Calculated properties

According to RPBE//rev-vdW-DF2, the reaction Mo((CH3)3CN)2Cl2* → Mo(CH3C(CH2)(CH3)N)((CH3)3CN)Cl2* + H* on Mo(110) precovered with 5.7 CH3 per nm² (1.75 nm² surface supercell) has an energy of the activated complex relative to the reactant in the gas phase of 2.62 eV and a transition-state energy relative to that on the clean surface, both referenced to the gas phase of 4.08 eV.